β-Si3N4(0001) with 6.0 NH2 and 6.0 NH per nm², reaction N-Zr(NMe2)3* + N2H4 → N-Zr(NMe2)2(NHNH2)* + HNMe2 (co-reactant's ligand exchange; following N-H* + Zr(NMe2)4 → N-Zr(NMe2)3* + HNMe2; the grafted Zr is bonded to one NH and one NH2 of the surface), 1.50 nm² cell; rev-vdW-DF2//r²SCAN+rVV10 (remark: not checked against measurements); energy of reaction ΔE_r (reactants and products both separated) -0.14 eV; final-state energy with the by-product desorbed, referenced to the isolated reactants (best site found) -0.35 eV; reaction energy ΔE_r before product desorption, referenced to the separated reactants -0.21 eV; gaseous product desorption energy 0.07 eV
α-cristobalite SiO2(101) surface with 4.9 single silanol groups/nm², reaction O-AlMe(OiPr)* + NH2 → O-AlMe(OCMe2)* + NH3 (hydrogen abstraction by a radical; following O-H* + AlMe2(OiPr) → O-AlMe(OiPr)* + CH4; the grafted Al is bonded to one O and one OH of the surface), 1.63 nm² cell; r²SCAN+rVV10 (remark: not checked against measurements); final-state energy with the by-product desorbed, referenced to the isolated reactants (best site found) -0.69 eV
the reaction H2* → 2 H* on Al/Ni-terminated NiAl(110) precovered with 8.5 CH3 per nm², 0.94 nm² cell; RPBE//rev-vdW-DF2 (remark: not checked against measurements); ΔE_rxn (species adsorbed separately) -0.11 eV
the reaction SiH3Cl* → SiH2Cl* + H* on Si-terminated MnP-type RhSi(011) (axes b < a < c) precovered with 8.8 Cl per nm², 1.58 nm² cell; RPBE//rev-vdW-DF2 (remark: not checked against measurements; the layer rearranges into a higher form than its reference, and a lower one may exist; an adsorbed state may be short-lived); ΔE_rxn (species adsorbed separately) 0.40 eV
MoF2* → MoF* + F* on the Mo/Si-terminated (110) surface of tetragonal MoSi2; r²SCAN+rVV10//rev-vdW-DF2 (remark: this method puts whole depositions too far uphill); ΔE_rxn (species adsorbed separately) 0.55 eV
reaction Al(CH3CH(CH2)CH3)(Cp)* → Al(CH3CH(CH2)CH3)* + (Cp)* on Al/Cu-terminated θ-CuAl2(101); optB88-vdW//rev-vdW-DF2 (remark: this method puts whole depositions too far uphill); ΔE_rxn (species adsorbed separately) -0.03 eV
surface reaction Ta(CH2)* ⟶ Ta* + CH2* over epsilon-TaN (10-11) with N termination; r²SCAN+rVV10//rev-vdW-DF2 (remark: this method puts whole depositions too far uphill); ΔE_rxn (species adsorbed separately) 0.48 eV
non-crystalline Ta3N5, reaction Ta-N + HBr → Ta-Br + H-N of one molecule with one Ta-N bond, at one 1.93 Å bond picked for a low transition state, with the attacked Ta bonded to 6 N, and the leaving N to 2 Ta at an angle of 145° to the bond; r²SCAN on r²SCAN+rVV10 geometries (remark: the same calculation in r2SCAN+rVV10 missed its lab check on reaction energies; a learned potential made the glass; other bonds change too; the search is unsure in glasses with a metal; the molecule falls apart with no barrier; the attacked bond doesn't fully break); reaction energy ΔE referenced to the isolated molecule and the bare glass, negative if favorable 0.51 eV